compound	case	method	remark	quadrupole coupling C_Q of ⁷¹Ga [MHz]	field-gradient asymmetry η
amorphous Ga-Zn oxide (Ga:Zn = 5:1)	Ga atom (bonded to 4 O; 3.96 Å from the defect) at an O vacancy holding two H (charge +2; as one H on metal and a hydroxyl; the missing O was bonded to 2 Ga and 1 Zn; nearest metals Ga at 1.8 Å, Ga at 2.1 Å, Zn at 2.5 Å, Ga at 2.9 Å and Ga at 3.1 Å)	r2SCAN	such values missed their lab check; a learned potential made the glass	10.2	0.46